DFT results

At the DFT-PBEsol level, SrCaBi$_{2}$O$_{6}$ (R3) (-0.75% biaxial strain in the (10-10) plane) shows an atomic volume of 15.0 Å³/atom.

According to DFT-HSE06, AuAlS$_{2}$ (P3m1) (on the lattice of AgAlS2) has a theoretical direct gap E$_{g}$,dir of 2.383 eV.

According to MS-B86bl, V$_{3}$Cu (Cmmm) (at 20 GPa) has a theoretical band-gap energy of 0.00 eV.

According to DFT-r2SCAN, In$_{5}$AlP$_{6}$ (Pmm2) (remark: without LO-TO splitting) has a maximum zone-center phonon frequency (no LO-TO splitting) of 416 cm-1.

At the DFT-r2SCAN level, Hf2MoAg (P4/mmm) shows a mean density of states in a window of roughly ±0.2 eV centred on E$_{F}$ of 0.771 states/eV per atom and an average Fermi velocity of 4.187 10⁵ m/s.

According to MACE-MPA-0+D3(BJ) (machine-learned potential), SrCa$_{2}$TeO$_{6}$ (R$\bar{3}$) has an elastic tensor component C$_{44}$ of 53.30 GPa, a VRH Poisson's ratio of 0.275, a v$_{L}$ (polycrystal) of 6.324 km/s, a transverse acoustic velocity v$_{T}$ in polycrystalline form of 3.524 km/s and a Θ$_{D}$ (elastic) of 480.5 K.

According to DFT-HSE06, ullmannite-type IrBiS has a theoretical direct gap E$_{g}$,dir of 1.792 eV.

At the DFT-HSE06 level, NbTi2 (Fd-3m) (remark: doubtful: it includes the strain energy of another functional's geometry) shows a formation energy of 0.20 eV/atom.

At the HSE06+D3(BJ) level, SnPt2S4Se2 (P3m1) (+1.5% uniaxial strain along [1-100]) shows a theoretical band-gap energy of 0.67 eV.

In the lab, unstrained BeO (hexagonal, P63mc) shows a refractive index of 1.719 (293 K). In the lab, unstrained BeO (wurtzite, P63mc) shows an exciton binding energy of 175 meV. At the HSE06+BSE level, bromellite (BeO) (+0.75% biaxial strain in the (11-20) plane) shows an electron–hole binding energy of the lowest direct excitonic state of 0.651 eV, a lowest bright exciton energy of 8.740 eV and a n$_{BSE}$(589 nm) of 1.794.

At the DFT-PBEsol level, Ga$_{4}$AlSb$_{5}$ (I$\bar{4}$) shows a hole effective mass (harmonic mean over directions) of 0.050 m0, a G$_{Hill}$ of 30.92 GPa, an E$_{Hill}$ of 77.50 GPa, an elastic tensor component C$_{11}$ of 87.59 GPa and an elastic tensor component C$_{12}$ of 31.54 GPa.

As measured, B6Si (phase not stated) has a formation enthalpy of -117 kJ/mol. According to rSCAN, B$_{6}$Si (R$\bar{3}$m) (remark: doubtful: it includes the strain energy of another functional's geometry) has a formation energy of 0.04 eV/atom.

According to GW (G0W0@HSE06), scheelite-type YAsO$_{4}$ has a theoretical direct gap E$_{g}$,dir of 7.494 eV.

According to PET-OMAD-S (machine-learned potential), Cu$_{2}$IrMg (P4/mmm) has a formation energy of -0.09 eV/atom.

According to MS0, SnGeSSe (R3m) (+4.5% biaxial strain in the (0001) plane, other dimensions held) has a strain energy E$_{s}$ of 29.36 meV/atom and an average in-plane stress (tensile positive) of 4.409 GPa.

According to DFT (LDA), Fe5SiAs (P4/mmm) (-2% biaxial strain in the (001) plane) has a mean density of states in a window of roughly ±0.2 eV centred on E$_{F}$ of 1.333 states/eV per atom, a spin polarization near E$_{F}$ of -51.36 % and a maximum site-projected spin moment of 1.991 μ_B.

At the DFT-HSE06 level, LiAgGa2S4 (I-42m) (+1.2% biaxial strain in the (001) plane) shows an out-of-plane strain ε$_{⊥}$ for the (001) orientation of -1.270 %.

At the rev-vdW-DF2 level, Ba$_{4}$Mg$_{2}$PdAuSn$_{4}$ (Imm2) shows a mean density of states in a window of roughly ±0.4 eV centred on E$_{F}$ of 0.771 states/eV per atom.

At the PET-OMat-S (machine-learned potential) level, Ti6Nb2VZn3 (Cmmm) (-2.4% biaxial strain in the (001) plane) shows a lowest ω$_{opt}$(Γ) (< 0 if imaginary) of 59.81 cm-1.

At the PET-OMat-S (machine-learned potential) level, Ga$_{3}$Al$_{3}$Sb$_{4}$As$_{2}$ (P3m1) shows a formation energy of -0.21 eV/atom.

At the DFT-PBEsol level, Al$_{7}$As$_{4}$Sb$_{3}$ (R3m) (remark: without LO-TO splitting) shows a maximum zone-center phonon frequency (no LO-TO splitting) of 371 cm-1.

At the DFT-HSE06 level, Ca$_{2}$ScSe$_{3}$ (Immm) shows a mean density of states in a window of roughly ±0.2 eV centred on E$_{F}$ of 0.315 states/eV per atom, a G$_{Hill}$ of 41.31 GPa, an E$_{Hill}$ of 101.2 GPa, a VRH Poisson's ratio of 0.224, a v$_{L}$ (polycrystal) of 5.245 km/s and a transverse acoustic velocity v$_{T}$ in polycrystalline form of 3.126 km/s.

At the DFT-HSE06 level, Pt2AuCu5 (I4/mmm) shows a mean density of states in a window of roughly ±0.2 eV centred on E$_{F}$ of 0.217 states/eV per atom.

At the GAM level, In$_{3}$AlP$_{3}$Bi (Cm) shows a bulk modulus B of 47 GPa.

According to DFT (LDA), SrMgHgN$_{2}$ (I4mm) has an atomic volume of 16.5 Å³/atom.

At the PET-OMat-S+D3(BJ) (machine-learned potential) level, BaAg$_{2}$HfSe$_{2}$S$_{2}$ (C2) shows a bulk modulus B of 35 GPa.

According to DFT-HSE06, Li$_{4}$CuNI$_{2}$ (Immm) has a unit-cell edge length a of 3.810 angstrom, a unit-cell parameter b of 6.719 angstrom, a unit-cell parameter c of 12.46 angstrom, a density ρ of 3.739 g/cc and a mean NN distance of 2.174 angstrom.

At the SOGGA11 level, In4GaBP6 (C222) (on the lattice of In4GaBAs6) (remark: doubtful: the gap is so narrow that the bands may be crossed or inverted) shows a theoretical direct gap E$_{g}$,dir of 0.120 eV.

According to SCAN+rVV10, TlKF$_{2}$ (R$\bar{3}$m) has a formation energy of -2.39 eV/atom.

At the DFT (LDA) level, RbAg$_{3}$Mg$_{4}$Sb$_{4}$ (I4mm) shows a mean density of states in a window of roughly ±0.4 eV centred on E$_{F}$ of 0.232 states/eV per atom.

According to HSE12, In$_{2}$Al$_{2}$N$_{3}$As (Cmm2) (at 4.5 GPa) has a theoretical band-gap energy of 0.18 eV.

According to DFT-HSE06, LaRh$_{2}$ZnIn$_{2}$ (Cccm) has an atomic volume of 20.4 Å³/atom.